DFT results

1. SrCuAs, (11-20)-cut slab, thickness ≈ 8 Å, indices referred to the ordered cell, P substituted for the outermost As: HSE06 E_vac − E_CBM 2.43 eV
2. Ga3NPAs in P3m1, neutral As_i defect, 36-atom cell, μi = μi(pure element): r²SCAN (remark: doubtful: the cells may differ in a second way, such as a distortion that only some of them made, so their differences needn't come from the stated change) defect formation enthalpy ΔHf -0.10 eV
3. In7Sn3 in P63mc, Hg_In defect (6-fold site), site fraction 1/28: LDA (remark: doubtful: it includes the strain energy of another functional's geometry) ΔE_sub -0.20 eV
4. LaH2I in R-3m, two-dimensional (2D) nanosheet, layer count 2: r²SCAN+rVV10 ionization energy 6.33 eV
5. MoZnInF6 in P312, neutral In_i defect, simulation box of 27 atoms: PBEsol+DMFT largest persistent d-electron local moment in the paramagnet 2.874 Bohr magnetons, largest instantaneous d-electron local moment 2.963 Bohr magnetons
6. Ti3AuH3 in Pm-3n, Bi_Ti defect, site fraction 1/12: r²SCAN+D3(BJ)-ATM ΔE_sub 3.06 eV
7. BaCu4Se3 in Cmcm, Cl_Se defect (6-fold site), site fraction 1/12: r²SCAN+SOC (remark: doubtful: it includes the strain energy of another functional's geometry) ΔE_sub 0.29 eV
8. FrY2F7 in Cmmm, neutral V_F defect (site 3 of 3), simulation box of 30 atoms: PBEsol net spin magnetic moment per cell 1 Bohr magnetons, largest local magnetic moment (spin contribution) 0.066 Bohr magnetons
9. Mn2AuN in R-3m, (11-20) surface plane, t_film = 7.2 Å: WC N(E) within ~0.2 eV of EF 0.614 states/eV per atom, spin polarization ratio near the Fermi energy -19.99 %, largest local magnetic moment (spin contribution) 3.155 Bohr magnetons
10. Ag2AlBSe4 in I-4, (100) surface, 14.4 Å film: HSE03 ionization energy 6.01 eV
11. Rh4Ni in I4/m, (110) surface, 12.5 Å film: r²SCAN N(E) within ~0.2 eV of EF 1.591 states/eV per atom
12. Al2Se3 in P3m1, neutral Al_i defect, Se-rich limit, 45-atom supercell: r²SCAN+D3(BJ) defect formation enthalpy ΔHf 4.68 eV
13. HfZr2TiO8 in C2/m, H substituting for O (next to 1 Hf and 2 Zr), 1 in 24: r²SCAN ΔE_sub 5.51 eV
14. CoTeBr in Pmmn, two-dimensional (2D) nanosheet, layer count 2: PBEsol+SOC work function φ 5.64 eV
15. PtSnS in Pca21, (100) surface plane, t_film = 6.1 Å: HSE06 calculated E_gap 1.48 eV
16. Ge3Zr2TiO9 in P3, Ga_Ge defect (site 2 of 3), site fraction 1/9: PBEsol net spin magnetic moment per cell 1 Bohr magnetons, largest local magnetic moment (spin contribution) 0.208 Bohr magnetons
17. VMo2C2 in R-3m, (11-20) surface plane, t_film = 5.9 Å: HSE06 (remark: doubtful: it includes the strain energy of another functional's geometry) specific surface energy 3.14 J/m2
18. Sr3SiO5 in P4/ncc: LC-ωPBE calculated maximum gap around the Fermi energy 11.06 eV, calculated gap between the highest occupied and lowest unoccupied levels 11.06 eV
19. Li2ZrO3 in Cmmm, (100) surface plane, t_film = 4.2 Å: r²SCAN ionization energy 6.00 eV
20. Ba2In6Sn in P-3m1, (10-10) surface, 11.7 Å film: SG4 (remark: doubtful) N(E) within ~0.2 eV of EF 0.544 states/eV per atom
21. BaIn in Cmcm: PBEsol volume per atom 34.3 Å3/atom
22. WNbV2C3 in Cm: HSEsol calculated E_gap 0.00 eV
23. Co6HfZr2Si6 in I4/mmm, Ni_Co defect (site 2 of 2), dopant: Ni, 8.33%: r²SCAN+rVV10 N(E) within ~0.4 eV of EF 0.471 states/eV per atom, spin polarization ratio near the Fermi energy 1.39 %, net spin magnetic moment per cell 0.825 Bohr magnetons, largest local magnetic moment (spin contribution) 0.457 Bohr magnetons
24. TiCu3Al2 in P63/mmc, neutral V_Al defect, 48-atom cell, μi = μi(pure element): r²SCAN defect formation enthalpy ΔHf 1.75 eV
25. WPt12 in Im-3, neutral C_i defect, W-rich limit, 26-atom supercell: PBEsol defect formation enthalpy ΔHf 1.77 eV
26. hcp Au in P63/mmc, (11-20) surface, 7.1 Å film: EAM (force field) specific surface energy 1.49 J/m2 [measured: Au (fcc, Fm-3m): mean surface energy 1.4 J/m²]
27. ZrS in P4/nmm, (100) surface plane, t_film = 5.4 Å: PET-OMAD-S (machine-learned potential) specific surface energy 1.33 J/m2
28. Ba3Sc2NbO9 in P-3m1, neutral V_Ba defect (site 1 of 2), 30-atom cell, μi = μi(pure element): PBEsol defect formation enthalpy ΔHf 9.27 eV
29. NbSe2 in P63/mmc, Bi_Se defect (site 2 of 2), site fraction 1/32: BEEF-vdW (remark: doubtful: it includes the strain energy of another functional's geometry) ΔE_sub 1.89 eV
30. Ru4IrNiAl4 in P4mm, (110) surface, 6.2 Å film: HSE06 calculated E_gap 0.00 eV
31. MgZn3Se2S2 in Cmm2: PET-OMat-S (machine-learned potential) isotropic shear modulus μ (Hill approximation) 26.29 GPa, modulus of elasticity (Hill average) 68.57 GPa, polycrystalline Poisson's ratio ν (Hill average) 0.304, longitudinal wave speed cL in a polycrystal 4.794 km s⁻¹, polycrystalline transverse sound velocity 2.545 km s⁻¹, Debye temperature from elastic constants 299.4 K
32. Si2C in P2/m, neutral C interstitial, 24-atom cell: PBEsol N(E) within ~0.4 eV of EF 0.156 states/eV per atom